Calculated properties

| formula | case | functional | remark | ¹⁷O a_iso [MHz] | ¹⁷O hyperfine principal value (smallest in magnitude) [MHz] | ¹⁷O hyperfine coupling A_yy (intermediate-magnitude principal value) [MHz] | ¹⁷O hyperfine principal value (largest in magnitude) [MHz] |
|---|---|---|---|---|---|---|---|
| low-density a-InGaZnO4 (ρ = 5.24 g/cm³) | O atom (neighbours Zn at 1.89 Å (which has 4 O), Zn at 2.02 Å (4 O), In at 2.15 Å (5 O), In at 2.17 Å (6 O); 2.45 Å from the defect) at interstitial H (charge 0; as H on metal; nearest metals Zn at 1.7 Å, Zn at 2.3 Å, Zn at 2.9 Å, Ga at 3.1 Å and In at 3.4 Å) | r²SCAN | a learned potential made the glass; this form is never the stable one in HSE06 | -51.7 | -38.2 | -38.4 | -78.6 |